crystal & theory & remark & result \\
\hline
SiN adsorbed on Si-terminated MnP-type RhSi(011) (axes b < a < c) & RPBE//rev-vdW-DF2 & the same calculation in rev-vdW-DF2 missed its lab check & ΔE$_{form}$ with NH$_3$, SiH$_4$ and H$_2$ gases as the energy reference 0.80 eV \\
a single Ir adatom at an A step (with a square microfacet), with W in every second site of its edge, of Ir(111) & RPBE & the same calculation in r2SCAN+rVV10 missed its lab check on barriers; the added element's arrangement is assumed & energy barrier for adatom hops across the upper terrace 0.542 eV; E$_a$ for hopping along the step foot 1.480 eV; E$_a$ for step descent by hopping (initial state at the upper step edge) 0.308 eV; step-edge (Ehrlich–Schwoebel) barrier for interlayer hopping, descent saddle minus terrace saddle -1.209 eV; energy barrier for an adatom at the upper step edge to descend by exchange with a step-edge atom 0.504 eV; excess energy of the exchange-descent transition state over the terrace-diffusion transition state -1.013 eV \\